DFT results

compound & space group & case & measured & functional & remark & CBM depth below vacuum [eV] \\
\hline
monoclinic ordered As$_2$S$_{1.5}$Se$_{1.5}$ & Cm, monoclinic & free-standing 2D crystal, 1 ML & - & PBE+D4 & - & 4.41 \\
rhombohedral ordered Ga$_{0.8}$Al$_{0.2}$As & R3m, rhombohedral & (11-20) slab, 4.1 Å thick layer & - & PBE & - & 3.66 \\
rhombohedral ordered Sn$_{0.5}$Si$_{0.5}$C & R3m, rhombohedral & (11-20) slab, 6.7 Å thick layer & - & PBE & - & 4.53 \\
Sn$_3$SSe$_5$ & - & neutral selenium vacancy (site 1 of 5) in a sheet, 27-site supercell & - & PBE & - & 4.94 \\
Cs2GeCl6 & Fm-3m & (111) surface, 5.9 Å film & - & PW91 & - & 4.09 \\
In2GaSbAs2 & P3m1 & (11-20) surface, 8.8 Å film & - & HSEsol & - & 3.92 \\
tetragonal lead fluoride & P4$_1$2$_1$2, tetragonal & (001) slab, 6.0 Å thick layer & - & r2SCAN & - & 1.67 \\
magnesium sulfide & - & thin film exposing the (001) face, about 10 Å thick, with cadmium in place of the outermost magnesium & - & HSE06@PBE & - & 4.22 \\
monoclinic lead sulfite & P2$_1$/m, monoclinic & (010) slab, 5.3 Å thick layer & - & r2SCAN & - & 2.60 \\
Ta2O5 & Cmmm & (010) surface, 19.5 Å film & Ta2O5 (phase not stated): electron affinity = 3.2 eV & PW91 & - & 4.69 \\
tetragonal ordered Hf$_{0.5}$Zr$_{0.5}$O$_2$ & I4$_1$/a, tetragonal & (110) slab, 3.6 Å thick layer & - & PBE & - & 2.31 \\
tetragonal LaSi$_2$TaO$_8$ & I-4m2, tetragonal & (100) slab, 3.4 Å thick layer & - & PBE & - & 4.89 \\
SiSn & P3m1 & (11-20) surface, 8.5 Å film, hydrogen-capped & - & PBEsol & - & 3.44 \\
trigonal ordered InP$_{0.5}$Sb$_{0.5}$ & P3m1, trigonal & (11-20) slab, 4.4 Å thick layer & - & PBE & - & 3.58 \\
K2PtC2 & P-3m1 & (11-20) surface, 10.2 Å film & - & vdW-DF-C09 & - & 1.35 \\
anti-K2NiF4-type Ca$_4$P$_2$O & - & (100) slab, 6.7 Å thick layer & - & HSE06 & doubtful: the step to a band edge, which was taken from another method's bands, may not hold here & 3.15 \\
tetragonal ordered Hf$_{0.5}$Ti$_{0.5}$O$_2$ & I4$_1$md, tetragonal & (110) slab, 9.4 Å thick layer & - & HSEsol & - & 4.18 \\
wurtzite tin carbide & - & (10-10) slab, hydrogen-terminated film, 12.3 Å thick & - & PW91 & - & 2.54 \\
HfSn4S10 & C2/m & sheet, 2 layers & - & LDA & doubtful: the k-mesh, or the interpolation on it, may be too coarse & 5.86 \\
monoclinic ordered LiCl$_{0.75}$Br$_{0.25}$ & C2/m, monoclinic & (010) slab, 7.3 Å thick layer & - & PBE & - & 1.86 \\
monoclinic CdMg$_5$O$_6$ & C2/m, monoclinic & (100) slab, 13.9 Å thick layer & - & LDA & - & 3.82 \\
rhombohedral AlInCdO$_4$ & R3m, rhombohedral & (11-20) slab, 6.6 Å thick layer & - & PBE+D3 & - & 4.79 \\
trigonal ordered In$_{0.5}$Al$_{0.5}$N & P3m1, trigonal & (11-20) slab, 5.0 Å thick layer & - & PBEsol & - & 4.46 \\
TiGe2O6 & C2 & (001) surface, 17.3 Å film & - & HSEsol & - & 4.23 \\
trigonal K$_2$Sb$_2$HfS$_6$ & P-3, trigonal & (10-10) slab, 17.6 Å thick layer & - & PBE & - & 2.42 \\
Zn2SSe & P63mc & (10-10) surface, 3.4 Å film & - & PBE+D3 & - & 3.56 \\
monoclinic magnesium metagermanate & C2/m, monoclinic & (100) slab, 18.5 Å thick layer & - & PBE & - & 5.05 \\
Mg4S2SeTe & P3m1 & (11-20) surface, 8.4 Å film & - & PBE & - & 3.38 \\
InAlO3 & R3m & (11-20) surface, 6.6 Å film & - & PBE & - & 4.91 \\
wurtzite AlN & P63mc & (10-10) surface, 10.8 Å film & AlN (wurtzite, P63mc): electron affinity = 1.9 eV (298 K) & PW91 & - & 3.10 \\
In4P2AsSb & Cm & (010) surface, 8.6 Å film & - & PBE & - & 3.72 \\
cristobalite-like germanium diselenide & I-42d, tetragonal & (110) slab, 8.2 Å thick layer & - & PBE & - & 4.21 \\